We ran r2SCAN+rVV10 on CHF3 adsorbed on β-Si3N4(0001) with 6.0 F and 6.0 NH per nm² (coverage 0.67 per nm², intact) (remark: not checked against measurements) and found that its adsorption energy E_ads (negative = exothermic) is -0.35 eV.
When the aqueous oxidation of the Ge-Ge bond of GeH2(GeH3)-GeH3 (a cluster model of germanium) by H2O2 with H3O⁺ (3 further explicit waters, etchant at 1 mol/L, its parts already together, one-step oxidation) is calculated with PBE0-D3(BJ)/SMD//B3LYP-D4 (remark: this method missed its lab check), the Gibbs free energy of the reactant complex relative to the separated reactants at 25 °C is 15.5 kJ/mol, the Gibbs energy of the transition state relative to the separated reactants (2 Ge-O bonds form, Ge-Ge breaks, O-O breaks and H transfer, 25 °C) is 127.9 kJ/mol and the relative Gibbs energy of the post-reaction complex (25 °C, separated reactants as zero) is -334.4 kJ/mol.
We ran transition-state theory on optB88-vdW//r2SCAN+rVV10 on the reaction C6H6N* + H* → aniline at a full inhibitor layer of aniline (bound by aniline + OH* → C6H6N* + H2O; 4.2 per nm²) on Cu2O(100) with a bridging OH density of 5.6 nm⁻², as a model of the native oxide on Cu (in-plane cell area 1.43 nm²) (remark: r2SCAN+rVV10 missed its lab check on layers' densities and losses; a higher saddle may lie on the way; the loss may only thin the layer) and found that its log10 of net reaction events per site per second at 150 °C, disregarding competing reactions is -18.2, its log10 of net reaction events per site per second at 250 °C, disregarding competing reactions is -11.1, its log10 of net reaction events per site per second at 350 °C, disregarding competing reactions is -6.4 and its log10 of net reaction events per site per second at 450 °C, disregarding competing reactions is -3.0.
When the reaction O-H* + Mo(MeCp)(CO)2(NO) → O-Mo(CO)2(NO)* + MeCpH (Mo(MeCp)(CO)2(NO) = dicarbonyl(methylcyclopentadienyl)(nitrosyl)molybdenum) at a full inhibitor layer of bis(dimethylamino)dimethylsilane (bound by SiMe2(NMe2)2 + H* → SiC4H12N* + C2H7N; 1.8 per nm²), less one molecule per cell, on OH-terminated amorphous Al2O3 (7.2 OH nm⁻²) (in-plane cell area 1.11 nm²) is calculated with rev-vdW-DF2//r2SCAN+rVV10 (remark: not checked against measurements; one patch of a glass that a learned potential made; the slab has a lower form), the saddle-point energy relative to the isolated reactants is 0.61 eV, the ETS − EIS, with the adsorbed state as initial state (IS) is 1.48 eV, the inhibitor-induced shift in transition-state energy (inhibited minus uninhibited surface, each at its best site) is 0.30 eV, the energy of the adsorbed products relative to the separated reactants is 0.30 eV and the overall reaction energy, separated reactants to separated products is 0.76 eV.
We ran transition-state theory on RPBE//r2SCAN+rVV10 on the etch step (*Si)3SiH + HF(g) → (*Si)3SiF + H2(g) (HF replacing H) on Si(111), with one H on each top Si atom (1.15 nm² cell) (remark: r2SCAN+rVV10 missed its lab check on barriers) and found that its log10 r (r in s⁻¹ per free site) from the gas phase at 1 Torr, 25 °C is -20.5, its log10 r (r in s⁻¹ per free site) from the gas phase at 1 Torr, 250 °C is -10.2 and its log10 r (r in s⁻¹ per free site) from the gas phase at 1 Torr, 600 °C is -4.7.
We ran rev-vdW-DF2 on atomic O on the Al/Ni-terminated NiAl(110) surface (the most weakly bound atom of an adsorbed layer of 5.7 O atoms/nm² (4 per cell), with the others left on the surface, most stable site) (remark: metastable, as a structure with another adatom moved lies lower) and found that its lowest of the three vibrational frequencies of O (host atoms fixed) is 302 cm⁻¹, its ν_mid(O) (middle of 3 modes, fixed host) is 469 cm⁻¹ and its frozen-host frequency of the hardest of the three vibrational modes of the oxygen atom is 636 cm⁻¹.
We ran HSE06 on r2SCAN geometries on an In atom (bonded to 5 O; 3.77 Å from the defect) at an O vacancy holding two H (charge 0; as two H on metals; the missing O was bonded to 2 In, 1 Ga and 1 Zn; nearest metals In at 2.0 Å, Ga at 2.3 Å, In at 2.5 Å, Zn at 2.5 Å and Zn at 3.4 Å) in amorphous InGaZnO4 of low density (4.75 g/cm³) (remark: such values missed their lab check, which had only other elements; a learned potential made the glass) and found that its ¹¹⁵In nuclear quadrupole coupling constant (C_Q) is -159 MHz.
We ran HSE06 on O vacancy in amorphous In–Ga–O with a cation ratio In:Ga of 1:1 (O site with 3 In + 1 Ga neighbours, averaged over 8 sites) (remark: a learned potential made the glass; probably too shallow; leaves out levels buried in the valence band; some of its traps are shallow in r2SCAN, and may ionise in a larger cell) and found that its filled Kohn-Sham defect level relative to the conduction band minimum, charge 0 is -1.11 eV.
We ran RPBE on GaN (gallium nitride) (P6_3mc, no. 186) (hexagonal wurtzite, tensile loading parallel to [0001], cell otherwise free to deform) (remark: not checked against measurements) and found that its ε_eng at peak tensile stress is 12.5 %.
We ran r2SCAN-D4//ωB97X-D3(BJ) on gaseous SiH(SH) (name: hydrido(sulfanyl)silicon) (remark: not checked against measurements) and found that its vertical ionisation energy (VIE) is 8.96 eV, its adiabatic IP is 8.60 eV, its vertical electron affinity is 0.80 eV, its EA_adiab is 0.99 eV and its anion VDE is 1.06 eV.
When a free-standing (-111) slab of monoclinic (P21/c) HfO2 with 3 cation layers (H2O uptake: 4 per 44 Å² per face) is calculated with r2SCAN+rVV10 (remark: not checked against measurements; some molecules are loosely bound and turn easily; sensitive to the arrangement of H), the avg. cation Bader charge, cation layer no. 1 from higher-vacuum-level surface is 2.66 e, the avg. cation Bader charge, cation layer no. 2 from higher-vacuum-level surface is 2.66 e and the avg. cation Bader charge, cation layer no. 3 from higher-vacuum-level surface is 2.66 e.
We ran PBE0-D3(BJ)//ωB97X-D3(BJ) on the gas-phase dissociation Si(NMe2)4 → Si(NMe2)3 + NMe2 (remark: not checked against measurements) and found that its bond dissociation energy D_0 is 3.98 eV.
When cadmium-site copper in wurtzite cadmium selenide is calculated with DD-RSH-CAM, the Cu–Se nearest-neighbour bond length for charge 0 is 2.46 Å, the Cu dopant offset from the lattice site at q = 0 is 0.01 Å, the Cu–Se nearest-neighbour bond length for charge -1 is 2.47 Å and the Cu dopant offset from the lattice site at q = -1 is 0.02 Å.
When the etch step (*Ge)(*GeH)(*Si)SiH + HF(g) → (*GeH)(*Si)SiHF + *GeH (HF breaking the Si-Ge back bond) on (100)-oriented Si0.5Ge0.5 with a 2×1 surface whose dimer atoms each carry one H (1.22 nm² surface cell, reaction at Si breaking its 2.40 Å bond, initial-state bond distances 1.49 Å (H), 2.36 Å (Si), 2.40 Å (Ge) and 2.45 Å (Ge)) is calculated with HSE06-D3(BJ)//r2SCAN+rVV10 with a ωB97M-V cluster correction (remark: r2SCAN+rVV10 missed its lab check on barriers; one random arrangement of the alloy), the E(TS) − E(adsorbed reactants) is 1.73 eV, the ΔETS vs. isolated reactants is 1.53 eV and the backward barrier is 1.92 eV.
We ran r2SCAN+rVV10//rev-vdW-DF2 on Si2H6/C54-TiSi2(111) (Si-terminated) (remark: the same calculation in rev-vdW-DF2 missed its lab check; some starts fell apart, so it may be short-lived) and found that its E_ads (negative if bound) is -0.60 eV and its formation energy relative to SiH4(g) and H2(g) is -0.48 eV.
We ran r2SCAN on an O atom (bonded to 1 In, 1 Ga and 2 Zn at 1.87 to 2.31 Å) in In-Ga-Zn oxide (amorphous, 4:2:3 metal atomic ratio) (defect-free, melt-quenched sample 4) (remark: such values missed their lab check; a learned potential made the glass) and found that its C_Q(¹⁷O) is 2.92 MHz and its quadrupolar asymmetry parameter ηQ is 0.09.
When one Al atom on free-standing graphene with a single C vacancy, at 2% biaxial tension is calculated with RPBE on r2SCAN+rVV10 geometries (remark: not checked against measurements; leaving the opening costs more), the trans-sheet penetration energy barrier measured from the as-landed position is 0.89 eV.
We ran collision-limit rate theory on PW6B95-D3(BJ)//ωB97X-D3(BJ) on the gas-phase protolysis Rh(C2H4)2(acac) + CH3OH → Rh(C2H4)2(CH3O) + Hacac (Hacac: acetylacetone (enol), acac: acetylacetonate) (remark: the same calculation in ωB97M-V missed its lab check on rates; no saddle was found, and the real rate may be far lower) and found that its log10 k∞ at 100 °C (upper limit, k∞ in cm³ molecule⁻¹ s⁻¹) is -25.7, its log10 k∞ at 200 °C (upper limit, k∞ in cm³ molecule⁻¹ s⁻¹) is -21.9, its log10 k∞ at 300 °C (upper limit, k∞ in cm³ molecule⁻¹ s⁻¹) is -19.3 and its log10 k∞ at 400 °C (upper limit, k∞ in cm³ molecule⁻¹ s⁻¹) is -17.5.
When SiHF2 adsorbed on the (010) surface of NiSi with mixed Ni/Si termination (lattice parameters b < a < c) is calculated with rev-vdW-DF2, the shortest Si(adsorbate)–Si(surface) bond length is 2.37 Å, the nearest surface Ni distance from adsorbate Si is 2.43 Å, the nearest surface Ni distance from adsorbate H is 1.58 Å, the longest F–Si bond in the adsorbed species is 1.62 Å and the silicon–hydrogen bond length in the adsorbate is 1.66 Å.
We ran LDA on polar orthorhombic HfO2 (space group Pca2_1) with 12.5% of the cations replaced by Nb and 6.25% of the anions replaced by N (σ = 0, one Hf28Nb4O60N4 SQS supercell, coherent polarization reversal with polar/spacer layer exchange) (remark: not checked against measurements) and found that its energy difference between the reversed and initial states at fixed dopant positions is 43.5 meV per formula unit and its spontaneous polarisation along c, taken as half the switched charge is 59.0 μC cm⁻².
We ran ωB97M-V/SMD//B3LYP-D4 on the aqueous cleavage of the Si-N bond of Si(NH2)3-NHSiF3 (a cluster model of silicon nitride) by acid hydrolysis with H3O⁺ (3 further explicit waters, etchant at 1 mol/L, associative path) (remark: this method missed its lab check) and found that its Gibbs free energy of the reactant complex relative to the separated reactants at 25 °C is -16.9 kJ/mol, its free energy of intermediate 1 (adduct) at 25 °C with respect to the separated reactants is -21.6 kJ/mol, its Gibbs energy ΔG at 25 °C of transition state 2 (3 hydrogen transfers) referenced to infinitely separated reactants is -4.3 kJ/mol, its ΔG of the second intermediate vs. separated reactants (adduct, 25 °C) is -67.2 kJ/mol, its Gibbs energy ΔG of transition state 3 (silicon–oxygen bond formation) at 25 °C with respect to the reactants at infinite separation is -18.9 kJ/mol and its ΔG(INT3, adduct) vs. separated reactants at 25 °C is -32.2 kJ/mol.
When the dipolar dissociation (DD) channel e⁻ + SiCl(OH)3 → Cl⁻ + [Si(OH)3]⁺ + e⁻ (gas phase) is calculated with PBE0-D3(BJ)//ωB97X-D3(BJ) (remark: not checked against measurements), the thermochemical threshold at 0 K is 8.26 eV.
We ran r2SCAN+rVV10 on the reaction Cl* + H* → HCl(g) (recombinative desorption) at an atom of a step's edge and the lower terrace's nearest (Si-Cl and C-H) on otherwise H-covered 4H-SiC(000-1) with bilayer steps (2.62 nm² cell) (remark: the saddle may be that of another motion) and found that its Bader charge of the reacting Si atom at the transition state is 2.24 e, its Bader charge of the reacting C atom at the transition state is -2.34 e, its Bader charge of the reacting H atom at the transition state is 0.30 e and its Bader charge of the reacting Cl atom at the transition state is -0.38 e.
When the reaction [C8H17O3P]H* + RuO4 → [C8H17O3P]ORuO2(OH)* at a full inhibitor layer of octylphosphonic acid (bound by OctPO3H2 + OH* → PC8H18O3* + H2O; 4.1 per nm²), less one molecule per cell, on OH-terminated amorphous SiO2 (4.1 OH nm⁻²) (at a gas pressure of 10 Pa, in a 1.45 nm² simulation cell) is calculated with transition-state theory on optB88-vdW//r2SCAN+rVV10 (remark: not checked against measurements; an unconfirmed saddle; one patch of a glass that a learned potential made; the reference layer relaxed to a lower form; the slab has a lower form; with estimated vibrations), the Arrhenius activation energy for reaction from the adsorbed state (250 °C) is 1.15 eV, the lg(k/s⁻¹) for the reaction starting from the adsorbed state, 250 °C is 1.0, the log10 of the reverse rate constant in s⁻¹ at 250 °C is -1.7 and the log10 of the reactive sticking coefficient at 250 °C is -9.8.